First-principles data

RbZnInAs2 [C2/m], Ga substituting for Zn, 1 in 6 / GGA-PBEsol (remark: doubtful) / substitution energy: 0.15 eV
orthorhombic TiGeO4 [Cmmm], substitutional Al on the Ge site, 1/4 substitution / r²SCAN / substitution energy: -1.88 eV
2H-niobium diselenide, substitutional I on the Se site, 1/16 substitution / revTPSS (remark: doubtful: it includes the strain energy of another functional's geometry) / substitution energy: 0.06 eV
2H-TaS2 [P63/mmc], Cd substituting for Ta, 1 in 8 / HSE06+D3(BJ) / substitution energy: 4.41 eV
HfPt2NiSi4 [Pm], Ag substituting for Pt (9-fold site), 1 in 8 / GGA-PBEsol / substitution energy: 1.87 eV
ZrIrIn5 [P4/mmm], Y substituting for Zr, 1 in 4 / MACE-MPA-0 (machine-learned potential) / substitution energy: -0.92 eV
monoclinic Pt7Cu5 [C2], substitutional Ni on the Pt site (site 3 of 5), 1/21 substitution / r²SCAN / substitution energy: 0.18 eV
cubic Ba2HfFeO6 [Fm-3m], substitutional N on the O site, 1/18 substitution / r²SCAN (remark: doubtful: it includes the strain energy of another functional's geometry) / substitution energy: 4.49 eV